Calculated properties

## hexagonal Mg₃Se₂Te (P6₃mc, no. 186)
PBE results
hole conductivity effective mass (directional harmonic mean): 0.512 m0

## cubic AlN (Pa3̄, no. 205)
PBEsol results
hole conductivity effective mass (directional harmonic mean): 0.761 m0
Voigt–Reuss–Hill shear modulus: 116.0 GPa
VRH-averaged elastic modulus E: 289.2 GPa
C11: 381.0 GPa
C12: 94.45 GPa
experiment: AlN (P63mc): shear modulus 126 GPa (ceramic, hot-pressed); AlN (phase not stated): Young's modulus 352 GPa (ceramic, 298 K, dense single-phase)

## tetragonal ordered Mg₀.₅Cd₀.₂₅Zn₀.₂₅Se (P4mm, no. 99)
r²SCAN results
hole conductivity effective mass (directional harmonic mean): 0.445 m0

## rhombohedral ordered CdS₀.₂Se₀.₈ (R3m, no. 160), +3% biaxial strain parallel to (001), zero out-of-plane strain
PBEsol results
hole conductivity effective mass (directional harmonic mean): 0.142 m0
strain energy: 16.47 meV/atom
average in-plane stress (σxx + σyy)/2 (tensile > 0): 3.240 GPa